DFT results

compound	case	method	remark	result
nitrogen incorporated in place of oxygen in a low-density amorphous InGaZnO4 network (mass density 4.75 g/cm³)	averaged over sites, EF = CBM, ½N2 and ½O2 references	HISS	a learned potential made the glass; not checked against measurements, and a related check on crystals missed	defect formation energy E^f[X^q] for q = +1 6.45 eV; defect formation energy E^f[X^q] for q = -1 3.81 eV
Ru(CH3C(O)CHC(CH2)O)(acac)2 adsorbed on Ru(10-15)	acac: acetylacetonate	optB88-vdW//rev-vdW-DF2	the same calculation in rev-vdW-DF2 missed its lab check	formation energy referenced to solid Ru and gas-phase CH4, H2O and H2 10.71 eV
atomic Mo bound to the fluorine-modified Mo(321) surface (5.4 F adatoms per nm²)	1.11 nm² surface supercell	rev-vdW-DF2	this method missed its lab check on clean surfaces	E_f vs. bulk Mo 1.02 eV; ΔΔE_ads vs. clean surface (positive = weaker binding) 0.49 eV